Simulation summary

Task: estimate the DFT (r2SCAN) result for Ta on Al's site in wurtzite AlN in P63mc (charge +1, 1 unpaired electron) (remark: the force constants are rough).
Answer: Ta–N stretching force constant for the 2 nearest N neighbors 12.5 eV/Å², spring constant for stretching between tantalum and the 3rd closest nitrogen atom 14.8 eV/Å² and k_stretch(Ta–N) for the 4th nearest N 10.9 eV/Å²